Computed values

crystal  symmetry  system  method  remark  result
P<sub>2</sub>Se<sub>6</sub>Sn<sub>2</sub>  P2<sub>1</sub>/c, monoclinic  N substituting for Se, 4e site, x = 0.29, y = 0.7, z = 0.96, in the growth limit that most favours the defect  r²SCAN+rVV10 with HSE06 band edges  further charges may be stable  defect formation energy at the valence band maximum (q = 0) 2.43 eV; defect formation energy at the valence band maximum (q = -1) 2.59 eV
rock-salt MgO  -  He interstitial migration, q=0  r²SCAN  -  migration barrier in all three dimensions 0.79 eV
beta-B<sub>4</sub>BaO<sub>7</sub>(100)  -  outermost layer 2 O, subsurface 2 B, from the bulk band edges  r²SCAN  -  ionisation energy 6.5 eV
Ta0.5W0.5Se2  P63/mmc  random alloy  r²SCAN+rVV10  -  mixing enthalpy 11.9 meV/atom; regular-solution coefficient of the mixing energy 0.143 eV per shared site; net spin moment m<sub>s</sub> 0.00 μB/atom; crystallographic density D<sub>x</sub> 8.79 g/cm3; relative volume deviation from Vegard's law -0.6 %